[r2SCAN+SOC] Na2ICl (R-3m): spin splitting of the valence band = 0.00 meV, linear spin-splitting coefficient for holes = 0.00 eV Å, conduction-band spin splitting = 0.00 meV, conduction band spin splitting parameter αc = 0.00 eV Å